Computed values

O in 4 µm of silicon, doped to 5e14 cm⁻³ by drift-diffusion with capture rates from HSE06-corrected PBE levels and PBE couplings -> log10 of the dark current -18.5 A/cm²